Simulation summary

[ωB97X-D3(BJ)] gaseous BMe(OMe), name: methoxo(methyl)boron: ZPE = 2.226 eV
[r2SCAN+rVV10//rev-vdW-DF2] W(C6H6)2 adsorbed on Si-terminated tetragonal WSi2(112) (remark: the same calculation in rev-vdW-DF2 missed its lab check on binding energies): free energy of adsorption with harmonic vibrational contributions at 200 °C and 10 Pa = -0.02 eV, free energy of adsorption with harmonic vibrational contributions at 300 °C and 10 Pa = 0.25 eV, free energy of adsorption with harmonic vibrational contributions at 400 °C and 10 Pa = 0.51 eV
[B3LYP-D4/C-PCM] second transition state in the aqueous cleavage of the Al-O bond of Al(OH)2(H2O)-OSi(OH)3 (a cluster model of a silicate of Al) by oxalic acid, 3 further explicit waters, etchant at 1 mol/L, a path on which the metal first binds the new group; at this point: Al-O forms: interatomic distance r(Al-O) for the bond to the departing group = 1.741 Å, unsigned wavenumber of the imaginary mode = 71 cm^-1, incipient Al–O bond length = 2.986 Å, angle between the forming bond and the leaving-group bond = 78 deg
[r2SCAN+rVV10] substitutional defect Au_S in an unsupported 2H-MoS2 sheet one monolayer thick (remark: such values missed their lab check): (0/1+) CTL above the VBM = 0.71 eV, (0/1+) CTL below the CBM = 1.06 eV, defect level ε(+1/0) with respect to the vacuum level = -5.45 eV, (1−/0) CTL above the VBM = 1.64 eV, (1−/0) CTL below the CBM = 0.13 eV, defect level ε(0/-1) with respect to the vacuum level = -4.52 eV
[r2SCAN+rVV10//rev-vdW-DF2] the reaction Ru(CH2CHCHCH2)(PhEt)* → Ru(CH2CHCHCH)(PhEt)* + H* on Ru(0001) precovered with 0.6 PhEt per nm², 1.59 nm² cell, PhEt: ethylbenzene (remark: the same calculation in rev-vdW-DF2 missed its lab check on clean surfaces' barriers; it binds differently on the clean surface): TS energy shift, covered minus clean surface, gas-referenced = 0.54 eV
[DFT-r2SCAN] amorphous Ga-Zn-O with Ga:Zn = 1:2, Zn atom (bonded to 4 O; 3.97 Å from the defect) at an O vacancy holding one H (charge -1; as H on metal; the missing O was bonded to 4 Zn; nearest metals Zn at 1.6 Å, Zn at 1.8 Å, Zn at 1.9 Å, Zn at 2.1 Å and Zn at 2.9 Å) (remark: such values missed their lab check; a learned potential made the glass; it may ionize in a larger cell; metals trap two of the electrons, and in HSE06 such forms are almost never as stable as charge +1): ⁶⁷Zn quadrupole coupling constant (C_Q) = 22.3 MHz, EFG asymmetry parameter η = 0.32
[optB88-vdW//r2SCAN+rVV10] a-Al2O3 (7.2 OH/nm²), reaction PhSH → SPh* + H* (by S-H scission; PhSH = benzenethiol), 1.11 nm² cell (remark: not checked against measurements; one patch of a glass that a learned potential made; the slab has a lower form): reaction energy to the adsorbed products, relative to the separated reactants = -1.01 eV
[PBE0-D3(BJ)//ωB97X-D3(BJ)] gaseous MoO(OH)2, name: dihydroxooxomolybdenum (remark: not checked against measurements; a ground state's spin is unsure): IE_v = 8.59 eV, adiabatic ionization potential = 7.95 eV, EA_vert = 0.88 eV, adiabatic electron affinity (AEA) = 1.14 eV